DFT results

When the Zr–N hydrolysis step in wet etching of surface-oxidized zirconium nitride by pure water (ZrF₃-NHZr(OH)₃ cluster) (microsolvated by 3 additional waters, hydrolysis in pure water) is calculated with r²SCAN-D4/SMD//B3LYP-D4 (remark: this method missed its lab check; the change with temperature is unreliable; the metal has fewer neighbors than in many solids, so may react far more easily than its film; the metal may hold too few waters; ωB97M-V's barriers on metals are below measured ones; forms with a further bridge, which can be much lower, were left out), the log10 of the Eyring rate constant per bond (s⁻¹) in pure water at 80 °C is 2.6 and the log10 of the Eyring rate constant per bond (s⁻¹) in pure water at 160 °C is 4.5.

When the aqueous Si-Si cleavage reaction between HF and the SiH₂(OH)-SiH(SiH₃)₂ cluster model of silicon (3 additional explicit H₂O, etchant at 1 mol L⁻¹, associative reaction path) is calculated with LC-ωPBE-D3(BJ)/SMD//B3LYP-D4 (remark: this method missed its lab check; the change with temperature is unreliable), the base-10 logarithm of the per-bond Eyring rate in s⁻¹ at 80 °C and an etchant concentration of 1 mol L⁻¹ is -1.7.

When the aqueous oxidation of the Si-Si bond of Si(OSiH3)3-SiH3 (a cluster model of silicon under its native oxide) by H2O2 (single-step oxidation in 1 M etchant, 3 extra water molecules treated explicitly) is calculated with r²SCAN-D4/SMD//B3LYP-D4 (remark: this method missed its lab check; the change with temperature is unreliable), the base-10 logarithm of the per-bond Eyring rate in s⁻¹ at 80 °C and an etchant concentration of 1 mol L⁻¹ is 2.4.

When Si–Si backbond cleavage by aqueous OH⁻ at SiH-Si in the H-terminated Si9 dimer cluster model of Si(100) (3 additional explicit H₂O, etchant at 1 mol L⁻¹, associative reaction path) is calculated with r²SCAN-D4/SMD//B3LYP-D4 (remark: this method missed its lab check; the change with temperature is unreliable), the base-10 logarithm of the per-bond Eyring rate in s⁻¹ at 80 °C and an etchant concentration of 1 mol L⁻¹ is 3.8.

We ran r²SCAN-D4/SMD//B3LYP-D4 on the reaction of NH₃ with In(OH)₂(H₂O)–OIn(OH)₂(H₂O) (model compound for In₂O₃) that cleaves the In–O linkage in aqueous solution (3 additional explicit water molecules, 1 M etchant, pathway in which the metal first binds the incoming group) (remark: this method missed its lab check; the change with temperature is unreliable; the metal has fewer neighbors than in many solids, so may react far more easily than its film; the metal may hold too few waters; ωB97M-V's barriers on metals are below measured ones; forms with a further bridge, which can be much lower, were left out) and found that its base-10 logarithm of the per-bond Eyring rate in s⁻¹ at 80 °C and an etchant concentration of 1 mol L⁻¹ is 6.8.

When the aqueous cleavage of the Si-O bond of Si(CH=CH2)(OH)2-OSiH3 (a cluster model of a low-k film or a silane's monolayer) by H3PO4 (3 further explicit waters, etchant at 1 mol/L, associative path) is calculated with ωB97M-V/C-PCM//B3LYP-D4 (remark: this method missed its lab check; the change with temperature is unreliable), the base-10 logarithm of the per-bond Eyring rate in s⁻¹ at 80 °C and an etchant concentration of 1 mol L⁻¹ is -1.4 and the base-10 logarithm of the per-bond Eyring rate in s⁻¹ at 160 °C and an etchant concentration of 1 mol L⁻¹ is -0.9.

We ran PBE0-D3(BJ)/SMD//B3LYP-D4 on the silicon nitride wet-etch step in which aqueous F⁻ with NH₄⁺ breaks the Si-N bond of the model cluster Si(NH₂)₂(OH)-NHSiH₃ (associative reaction path, 1 M etchant as a preformed complex, 3 added explicit waters) (remark: this method missed its lab check; the change with temperature is unreliable; probably overstates the barrier, as another protonated group would leave first; ωB97M-V's Si-N barriers are far below those from measured etch rates) and found that its lg(k/s⁻¹) per bond from Eyring theory at 80 °C and c(preassociated etchant) = 1 mol/L is 4.6.

We ran r²SCAN-D4/SMD//B3LYP-D4 on Ge–Ge bond scission by HF₂⁻ in water for the germanium model cluster Ge(GeH₃)₃–GeH₃ (3 extra explicit H2O, [etchant] = 1 M, direct route, no adduct) (remark: this method missed its lab check; the change with temperature is unreliable; ωB97M-V's barriers for Ge and SiGe are far above those from measured etch rates) and found that its base-10 logarithm of the per-bond Eyring rate in s⁻¹ at 80 °C and an etchant concentration of 1 mol L⁻¹ is -13.4.

We ran PBE0-D3(BJ)/SMD//B3LYP-D4 on the aqueous cleavage of the Si-Si bond of SiH2(OH)-SiH2CH3 (a cluster model of carbon-doped silicon) by HF (3 additional explicit H₂O, etchant at 1 mol L⁻¹, associative reaction path) (remark: this method missed its lab check; the change with temperature is unreliable) and found that its base-10 logarithm of the per-bond Eyring rate in s⁻¹ at 80 °C and an etchant concentration of 1 mol L⁻¹ is -3.7.

When the breaking of the Si-N bond of the SiN_x model cluster Si(NH₂)₃-NH₂ by the HF/H₃O⁺ pair in water (associative reaction path, 1 M etchant as a preformed complex, 3 added explicit waters) is calculated with LC-ωPBE-D3(BJ)/SMD//B3LYP-D4 (remark: this method missed its lab check; the change with temperature is unreliable; ωB97M-V's Si-N barriers are far below those from measured etch rates), the lg(k/s⁻¹) per bond from Eyring theory at 80 °C and c(preassociated etchant) = 1 mol/L is 7.9.

When the aqueous cleavage of the Si-O bond of SiF3-OSi(OH)3 (a cluster model of SiO2) by HF with H3O⁺ (3 further explicit waters, etchant at 1 mol/L, its parts already together, associative path) is calculated with DLPNO-CCSD(T)/CBS//B3LYP-D4 plus ωB97M-V/SMD solvation (remark: this method missed its lab check; the change with temperature is unreliable), the lg(k/s⁻¹) per bond from Eyring theory at 80 °C and c(preassociated etchant) = 1 mol/L is 3.7.

We ran r²SCAN-D4/SMD//B3LYP-D4 on the aqueous cleavage of the Si-O bond of Si(OH)2-O in the ring Si(OH)2O(SiH2O)2 (a cluster model of strained SiO2) by water (pure water, 3 explicit water molecules added, via the associative pathway) (remark: this method missed its lab check; the change with temperature is unreliable) and found that its log10 of the Eyring rate constant per bond (s⁻¹) in pure water at 80 °C is 1.2 and its log10 of the Eyring rate constant per bond (s⁻¹) in pure water at 160 °C is 1.7.

We ran LC-ωPBE-D3(BJ)/SMD//B3LYP-D4 on the aqueous cleavage of the Ge-H bond of GeF3-H by F⁻ (3 further explicit waters, etchant at 1 mol/L, associative path) (remark: this method missed its lab check; the change with temperature is unreliable; ωB97M-V's barriers for Ge and SiGe are far above those from measured etch rates) and found that its base-10 logarithm of the per-bond Eyring rate in s⁻¹ at 80 °C and an etchant concentration of 1 mol L⁻¹ is -1.0.

When the aqueous cleavage of the P-O bond of [P(O)(OH)2-OP(O)2(OH)]⁻ by water (extra explicit H2O: 3, medium: pure water, mechanism: direct with no adduct) is calculated with DLPNO-CCSD(T)/CBS//B3LYP-D4 plus ωB97M-V/SMD solvation (remark: this method missed its lab check; the change with temperature is unreliable), the log10 of the Eyring rate constant per bond (s⁻¹) in pure water at 80 °C is -5.3 and the log10 of the Eyring rate constant per bond (s⁻¹) in pure water at 160 °C is -3.0.

When the Si–Ge bond oxidation reaction between Si(GeH₃)(OH)₂-GeH₃ (cluster representation of SiGe) and the aqueous H₂O₂/NH₃ system (3 extra waters included explicitly, relative to the preassociated etchant at 1 M, multistep oxidation path) is calculated with PBE0-D3(BJ)/SMD//B3LYP-D4 (remark: this method missed its lab check; the change with temperature is unreliable; ωB97M-V's barriers for Ge and SiGe are far above those from measured etch rates), the lg(k/s⁻¹) per bond from Eyring theory at 80 °C and c(preassociated etchant) = 1 mol/L is 5.2.

We ran LC-ωPBE-D3(BJ)/SMD//B3LYP-D4 on the aqueous cleavage of the Si-Sb bond of SiH2(OH)-SbH2 (a cluster model of antimony-doped silicon) by HF (3 additional explicit H₂O, etchant at 1 mol L⁻¹, associative reaction path) (remark: this method missed its lab check; the change with temperature is unreliable) and found that its base-10 logarithm of the per-bond Eyring rate in s⁻¹ at 80 °C and an etchant concentration of 1 mol L⁻¹ is 3.5.

We ran ωB97M-V/C-PCM//B3LYP-D4 on Ge-Ge bond oxidation by aqueous peracetic acid (Ge cluster model GeH₂(GeH₃)-GeH₃) (single-step oxidation in 1 M etchant, 3 extra water molecules treated explicitly) (remark: this method missed its lab check; the change with temperature is unreliable; B3LYP-D4 and ωB97M-V disagree, so the saddle may be misplaced; probably too high, as this functional overestimates saddles with a long O-O bond; ωB97M-V's barriers for Ge and SiGe are far above those from measured etch rates) and found that its base-10 logarithm of the per-bond Eyring rate in s⁻¹ at 80 °C and an etchant concentration of 1 mol L⁻¹ is -13.5.

We ran r²SCAN-D4/SMD//B3LYP-D4 on the aqueous cleavage of the Nb-N bond of NbO(OH)2-NHNbO(OH)2 (a cluster model of the oxidised surface of a nitride of Nb) by HCl (3 further explicit waters, etchant at 1 mol/L, its parts already together, a path on which the metal first binds the new group) (remark: this method missed its lab check; the change with temperature is unreliable; rough, as its top isn't a saddle; the metal has fewer neighbors than in many solids, so may react far more easily than its film; the metal may hold too few waters; ωB97M-V's barriers on metals are below measured ones; forms with a further bridge, which can be much lower, were left out) and found that its lg(k/s⁻¹) per bond from Eyring theory at 80 °C and c(preassociated etchant) = 1 mol/L is 9.1.

We ran PBE0-D3(BJ)/SMD//B3LYP-D4 on the aqueous cleavage of the Si-O bond of SiF3-OSi(CH3)3 (a cluster model of a silylated oxide or low-k film) by water (pure water, 3 explicit water molecules added, via the associative pathway) (remark: this method missed its lab check; the change with temperature is unreliable; a lower path may exist) and found that its log10 of the Eyring rate constant per bond (s⁻¹) in pure water at 80 °C is 0.4 and its log10 of the Eyring rate constant per bond (s⁻¹) in pure water at 160 °C is 1.3.

We ran ωB97M-V/C-PCM//B3LYP-D4 on Si–C bond cleavage in the SiC or SiCO cluster model Si(OH)F₂-CH₂SiH₃ by F⁻ in aqueous solution (3 additional explicit H₂O, etchant at 1 mol L⁻¹, associative reaction path) (remark: this method missed its lab check; the change with temperature is unreliable) and found that its base-10 logarithm of the per-bond Eyring rate in s⁻¹ at 80 °C and an etchant concentration of 1 mol L⁻¹ is -7.9.

We ran PBE0-D3(BJ)/SMD//B3LYP-D4 on the aqueous cleavage of the Si-O bond of Si(OSiH3)2(CH3)-OSiH3 (a cluster model of a low-k organosilicate) by HF with acetic acid (associative reaction path, 1 M etchant as a preformed complex, 3 added explicit waters) (remark: this method missed its lab check; the change with temperature is unreliable) and found that its lg(k/s⁻¹) per bond from Eyring theory at 80 °C and c(preassociated etchant) = 1 mol/L is -0.2.

We ran PBE0-D3(BJ)/SMD//B3LYP-D4 on the aqueous oxidation of the Ge-H bond of Ge(OH)3-H by H2O2 (3 further explicit waters, etchant at 1 mol/L, multistep oxidation) (remark: this method missed its lab check; the change with temperature is unreliable; ωB97M-V's barriers for Ge and SiGe are far above those from measured etch rates) and found that its base-10 logarithm of the per-bond Eyring rate in s⁻¹ at 80 °C and an etchant concentration of 1 mol L⁻¹ is -7.2.

We ran DLPNO-CCSD(T)/CBS//B3LYP-D4 plus ωB97M-V/SMD solvation on the aqueous cleavage of the Si-O bond of SiF2-O in the ring SiF2O(SiH2O) (a cluster model of strained SiO2) by water (pure water, 3 explicit water molecules added, via the associative pathway) (remark: this method missed its lab check; the change with temperature is unreliable; rough, as its top isn't a saddle) and found that its log10 of the Eyring rate constant per bond (s⁻¹) in pure water at 80 °C is 7.7 and its log10 of the Eyring rate constant per bond (s⁻¹) in pure water at 160 °C is 7.5.

We ran ωB97M-V/C-PCM//B3LYP-D4 on the rupture of the Ge–H bond in GeH(GeH₃)₂-H (a cluster representing germanium) on reaction with OH⁻ in aqueous medium (4 extra explicit H2O, [etchant] = 1 M, direct route, no adduct) (remark: this method missed its lab check; the change with temperature is unreliable; ωB97M-V's barriers for Ge and SiGe are far above those from measured etch rates) and found that its base-10 logarithm of the per-bond Eyring rate in s⁻¹ at 80 °C and an etchant concentration of 1 mol L⁻¹ is -7.3.

We ran LC-ωPBE-D3(BJ)/SMD//B3LYP-D4 on the aqueous cleavage of the Si-O bond of Si(OH)3-OSiH3 (a cluster model of SiO2) by water (2 further explicit waters, in pure water, associative path) (remark: this method missed its lab check; the change with temperature is unreliable) and found that its log10 of the Eyring rate constant per bond (s⁻¹) in pure water at 80 °C is -2.7 and its log10 of the Eyring rate constant per bond (s⁻¹) in pure water at 160 °C is -1.8.

We ran PBE0-D3(BJ)/SMD//B3LYP-D4 on the aqueous scission of the silicon–oxygen bond in Si(OSiH₃)F₂-OSiH₃ (a molecular model for SiO₂) by H₃PO₄ in the presence of H₃O⁺ (associative reaction path, 1 M etchant as a preformed complex, 3 added explicit waters) (remark: this method missed its lab check; the change with temperature is unreliable) and found that its lg(k/s⁻¹) per bond from Eyring theory at 80 °C and c(preassociated etchant) = 1 mol/L is 1.8 and its lg(k/s⁻¹) per bond from Eyring theory at 160 °C and c(preassociated etchant) = 1 mol/L is 2.0.

We ran LC-ωPBE-D3(BJ)/SMD//B3LYP-D4 on the aqueous oxidation of the Si-Si bond of Si(OH)3-SiH3 (a cluster model of silicon) by H2O2 with NH3 (3 further explicit waters, etchant at 1 mol/L, its parts already together, multistep oxidation) (remark: this method missed its lab check; the change with temperature is unreliable) and found that its lg(k/s⁻¹) per bond from Eyring theory at 80 °C and c(preassociated etchant) = 1 mol/L is -0.3.

We ran r²SCAN-D4/SMD//B3LYP-D4 on aqueous acid attack by H₃O⁺ on cluster-modeled InSb (InCl₂(H₂O)-SbH₂) with hydrolytic In-Sb bond rupture (reactants plus 3 explicit H2O, etchant conc. 1 M, hydrolysis route) (remark: this method missed its lab check; the change with temperature is unreliable; the metal has fewer neighbors than in many solids, so may react far more easily than its film; the metal may hold too few waters; ωB97M-V's barriers on metals are below measured ones) and found that its base-10 logarithm of the per-bond Eyring rate in s⁻¹ at 80 °C and an etchant concentration of 1 mol L⁻¹ is -3.8 and its base-10 logarithm of the per-bond Eyring rate in s⁻¹ at 160 °C and an etchant concentration of 1 mol L⁻¹ is -2.6.

We ran PBE0-D3(BJ)/SMD//B3LYP-D4 on the aqueous cleavage of the Si-N bond of Si(CH3)2(NH2)-NHSiH3 (a cluster model of SiCN) by HF2⁻ (3 further explicit waters, etchant at 1 mol/L, associative path) (remark: this method missed its lab check; the change with temperature is unreliable; probably overstates the barrier, as another protonated group would leave first; ωB97M-V's Si-N barriers are far below those from measured etch rates) and found that its base-10 logarithm of the per-bond Eyring rate in s⁻¹ at 80 °C and an etchant concentration of 1 mol L⁻¹ is 1.5.

We ran LC-ωPBE-D3(BJ)/SMD//B3LYP-D4 on the aqueous SiH₃-SnH₃ + OH⁻ reaction (Si–Sn cleavage, SiGeSn cluster model) (3 additional explicit H₂O, etchant at 1 mol L⁻¹, associative reaction path) (remark: this method missed its lab check; the change with temperature is unreliable) and found that its base-10 logarithm of the per-bond Eyring rate in s⁻¹ at 80 °C and an etchant concentration of 1 mol L⁻¹ is 2.7.

When F⁻-promoted Si–O bond hydrolysis of the SiO₂ cluster model Si(OSiH₃)₂(OH)-OSiH₃ in water (3 additional explicit H₂O, etchant at 1 mol L⁻¹, associative reaction path) is calculated with r²SCAN-D4/SMD//B3LYP-D4 (remark: this method missed its lab check; the change with temperature is unreliable), the base-10 logarithm of the per-bond Eyring rate in s⁻¹ at 80 °C and an etchant concentration of 1 mol L⁻¹ is 2.0.

When the splitting of the Si–Si bond of the SiGe model cluster Si(GeH₃)(SiH₃)(OH)-SiH₃ in water with HF₂⁻ as the etching species (3 additional explicit H₂O, etchant at 1 mol L⁻¹, associative reaction path) is calculated with LC-ωPBE-D3(BJ)/SMD//B3LYP-D4 (remark: this method missed its lab check; the change with temperature is unreliable; rough, as its top isn't a saddle), the base-10 logarithm of the per-bond Eyring rate in s⁻¹ at 80 °C and an etchant concentration of 1 mol L⁻¹ is -2.5.